Computed values

- a-InGaZnO4, O atom (bonded to 3 In and 1 Ga; 2.25 Å from the defect) at an O vacancy holding two H (charge +2; as one H on metal and a hydroxyl; the missing O was bonded to 2 Ga and 1 Zn; nearest metals Ga at 2.0 Å, Zn at 2.1 Å, Ga at 2.5 Å, Ga at 3.1 Å and In at 3.4 Å): r2SCAN (remark: not checked against measurements; a learned potential made the glass; without the cell's charged background, about 0.2 eV higher per unit of positive charge; with the core hole its sign may differ) initial-state contribution to the O 1s binding energy shift from the average over O atoms in the defect-free film 0.28 eV, initial-state O 1s core-level binding energy shift relative to the same atom in the defect-free structure 0.21 eV